Mo((CH3)3CN)2(C2H4)Cl adsorbed on Mo(110) / rev-vdW-DF2 (remark: some starts fell apart, so it may be short-lived) / Mo-H bond length of the adsorbed species: 2.11 Å / maximum C-C bond length within the adsorbate: 1.54 Å / C-H bond length of the adsorbed species: 1.14 Å / maximum Mo-N bond length within the adsorbate: 1.97 Å / C-N bond length of the adsorbed species: 1.47 Å / Mo-Cl bond length of the adsorbed species: 2.50 Å